Compound & Space group & System & Method & Remark & Result \\
\hline
AuAlOSe & P4/nmm & - & LDA+U & - & computed VBM–CBM gap 0.00 eV \\
TiGa$_{7}$ & Fm$\bar{3}$m & (001) plane strained biaxially by +1%, remaining dimensions unchanged & HSEsol & - & computed VBM–CBM gap 0.00 eV \\
VCu$_{8}$ & I4/mmm & - & HISS & not the ground state & magnetization M 0.34 μ_B/atom \\
YAuSi & P6$_{3}$/mmc & - & PBEsol & - & elastic tensor component C$_{33}$ 112.7 GPa; elastic tensor component C$_{44}$ 53.58 GPa; Hill-averaged Poisson ratio 0.283; isotropic aggregate V$_{P}$ 4.586 km s⁻¹; polycrystalline transverse sound velocity 2.521 km s⁻¹; Debye temperature from elastic constants 307.9 K \\
Sc$_{5}$Ir$_{6}$Al & Immm & - & PET-OMat-S (machine-learned potential) & - & VRH shear modulus G 75.30 GPa; Young's modulus E in the Hill approximation 196.8 GPa; Hill-averaged Poisson ratio 0.307; isotropic aggregate V$_{P}$ 4.761 km s⁻¹; polycrystalline transverse sound velocity 2.514 km s⁻¹; Debye temperature from elastic constants 329.9 K \\
V$_{4}$MnRu & P4/mmm & - & MACE-MPA-0 (machine-learned potential) & - & frequency of the lowest Γ-point optical mode (negative values denote imaginary frequencies) 122.7 cm^-1 \\
PdIn2F5 & P4/mmm & -1% biaxial strain in the (001) plane & r2SCAN & - & relative change in the (001) interplanar spacing 0.302 % \\
GeBiSbTe4 & - & two-dimensional structure, +2.4% biaxial strain in its plane & HLE17 & - & computed minimum direct band gap 0.448 eV \\
C$_{4}$F$_{6}$ & R$\bar{3}$m & - & TASK & - & computed VBM–CBM gap 7.10 eV \\
RhCu$_{5}$ & Amm2 & - & PET-OMat-S (machine-learned potential) & - & VRH shear modulus G 50.06 GPa; Young's modulus E in the Hill approximation 135.8 GPa; structural energy difference relative to the C2/m form 16.98 meV atom⁻¹; Hill-averaged Poisson ratio 0.357; isotropic aggregate V$_{P}$ 4.876 km s⁻¹; polycrystalline transverse sound velocity 2.301 km s⁻¹ \\
W2RuCo5 & Amm2 & - & PET-OMat-S (machine-learned potential) & - & VRH shear modulus G 136.0 GPa; Young's modulus E in the Hill approximation 347.0 GPa; Hill-averaged Poisson ratio 0.275; isotropic aggregate V$_{P}$ 5.777 km s⁻¹; polycrystalline transverse sound velocity 3.217 km s⁻¹; Debye temperature from elastic constants 465.2 K \\
Ag2Al2S3Te & C2 & +1.6% uniaxial strain along [001] & HSE06 & - & a 12.02 Å; unit-cell edge length b 5.797 Å; c-axis length 6.124 Å; density 4.350 g/cm^3; mean nearest-neighbor separation 2.384 Å; shortest Al–X distance (X in the first shell) 2.264 Å \\
CuH$_{4}$WNTe$_{4}$ & I$\bar{4}$ & - & TPSSh & - & computed minimum direct band gap 1.449 eV \\
C$_{5}$H$_{6}$N$_{2}$O$_{4}$ & P$\bar{1}$ & under an applied pressure of 6 GPa & rVV10 & - & average volume per atom 7.7 A^3/atom \\
In$_{2}$GaAl$_{2}$N$_{5}$ & I$\bar{4}$m2 & - & PBEsol & - & orientationally averaged effective hole mass (harmonic average) 0.370 m_0 \\
PtLi8 & I4/mmm & -2.4% biaxial strain in the (001) plane & PET-OMAD-S (machine-learned potential) & - & average volume per atom 16.2 A^3/atom \\
AuTaBr6 & R-3 & - & PBEsol & - & average volume per atom 27.4 A^3/atom \\
Ti$_{4}$RuRh & P4/mmm & - & MS-B86bl & doubtful: the cell isn't fully relaxed & average volume per atom 15.3 A^3/atom \\
MgZn$_{3}$S$_{2}$Se$_{2}$ & R3m & - & r2SCAN & - & a 3.947 Å; c-axis length 38.96 Å; density 4.194 g/cm^3; mean nearest-neighbor separation 2.401 Å \\
Ba$_{3}$Ti$_{2}$O$_{3}$S$_{4}$ & P6$_{3}$ & - & PBEsol & doubtful & orientationally averaged effective hole mass (harmonic average) 3.973 m_0 \\
Ba2CuPd3Zn4 & C222 & -1% uniaxial strain along [100] & PBEsol & - & average volume per atom 20.1 A^3/atom \\
MoSi$_{4}$C$_{5}$ & R3m & biaxial ε$_{∥}$ = -0.5%, (0001) plane & LDA & - & mean density of states in a window of roughly ±0.2 eV centred on E$_{F}$ 0.141 states/eV per atom \\
Fe$_{3}$CuPtNi$_{7}$ & Pmmm & - & AM05 & doubtful: it includes the strain energy of another functional's geometry & enthalpy of formation -0.07 eV atom⁻¹ \\
Bi$_{2}$CN$_{2}$O$_{2}$ & P$\bar{3}$m1 & biaxial ε$_{∥}$ = +1.2%, (10$\bar{1}$0) plane & HSE06 & - & computed VBM–CBM gap 2.92 eV \\